Simulation summary

| Compound | Space group | System | Theory | Remark | Result |
|---|---|---|---|---|---|
| indium(II) telluride-II | - | W at the In position (W_In), 1 out of 16 | AM05 | - | density of states within about 0.4 eV of the Fermi level 0.425 states/eV per atom |
| Sc2ZrO(100) | Cmmm | 7.2 Å thin film | DFT-LDA | - | density of states within about 0.2 eV of the Fermi level 1.120 states/eV per atom |
| GePbC(11-20) | P-3m1 | 5.8 Å thin film | r2SCAN meta-GGA | - | surface energy 0.82 J/m² |
| Pt2AgZn2 | - | (100) film, about 7 Å thick (on the ordered crystal's own axes), with Pd for the outermost Pt | MVS | - | work function 4.37 eV |
| MgPd2Ag | P4/mmm | Li at the Pd position (Li_Pd), 1 out of 16 | DFT-LDA | doubtful: it includes the strain energy of another functional's geometry | substitution energy -0.16 eV |
| Ti4FeZn | P4/mmm | - | r2SCAN meta-GGA | doubtful: it includes the strain energy of another functional's geometry | formation energy -0.15 eV per atom |
| YScAlInN4 | P2/m | neutral Y-on-Sc antisite defect (Y_Sc), supercell size: 32 atoms | GW (G0W0 from HSE06) | - | computed widest gap near the Fermi level 2.611 eV; computed gap between filled and empty levels 2.611 eV |
| Sc5Ti3N8 | R-3m | In substituting for Sc (site 1 of 3), 20% In | r2SCAN meta-GGA | - | lattice constant a 6.244 Å; lattice constant c 15.27 Å; mean distance from the doped site to its 6 nearest neighbours 2.242 Å; change in volume per atom 1.938 % |
| Ca2Ni(010) | Pnma | 7.9 Å thin film | HSE06 hybrid DFT | doubtful: it includes the strain energy of another functional's geometry | surface energy 0.70 J/m² |
| VPt4S3Se7 | Cm | ultrathin sheet, thickness of 2 layers | mBEEF | doubtful | ionization potential 5.44 eV |
| Ru4PdSi5(110) | P4/mmm | 8.3 Å thin film | rMS-RPBEl | - | computed band gap 0.00 eV |
| Sr2TlInI6 | R3 | neutral Sr vacancy (V_Sr) (site 2 of 2), supercell size: 30 atoms | DD-RSH-CAM | - | computed widest gap near the Fermi level 2.303 eV |
| Y3Sc2 | R-3m | (11-20) surface, 5.1 Å film | DFT-LDA | - | computed band gap 0.00 eV |
| Au4AgGa | P2/m | - | HSE06 hybrid DFT | - | computed band gap 0.00 eV |
| Al3B3P4As2 | P3m1 | - | DFT (PBEsol) | - | computed gap between filled and empty levels 0.076 eV |
| Y6ScGaN8 | P2/m | neutral Li interstitial (Li_i), supercell size: 32 atoms | r2SCAN+D3(BJ)-ATM | - | computed widest gap near the Fermi level 0.587 eV; computed gap between filled and empty levels 0.000 eV |
| Sr3NiAl3Ge2 | P31m | neutral Al vacancy, 27-atom cell, from the pure elements | r2SCAN+SOC | - | formation energy 1.17 eV |
| Sr2ZrSnO6 | P21/c | (010) surface, 5.8 Å film | HSE06 hybrid DFT | - | mean distance to the nearest neighbour 2.074 Å; distance between the film's outermost nuclei 4.858 Å; shortest distance between two atoms 1.913 Å |
| TiMoN | P4/nmm | neutral N vacancy (V_N), supercell size: 24 atoms | LAK | - | density of states within about 0.4 eV of the Fermi level 0.475 states/eV per atom |
| BaAu2InBi | I-4m2 | - | PET-OMat-S (machine-learned potential) | - | shear modulus (Hill average) 17.21 GPa; Young's modulus (Hill average) 46.67 GPa; elastic constant C11 76.76 GPa; elastic constant C12 36.78 GPa; elastic constant C13 44.99 GPa; elastic constant C33 78.98 GPa |
| Ru11Rh3 | P3m1 | - | HSE03 | - | density of states within about 0.4 eV of the Fermi level 0.762 states/eV per atom |
| MgZrZn2 | - | (110) slab, approximately 9 Å thick, with Ag on the outermost Mg sites | DFT (PBEsol) | - | work function 4.13 eV |
| TlSe-type thallium monosulfide(101) | - | 10.2 Å thin film | HSE06@PBE | - | electron affinity 3.44 eV |
| TaRh2 | Cmmm | - | r2SCAN+rVV10 | doubtful: it includes the strain energy of another functional's geometry | formation energy -0.63 eV per atom |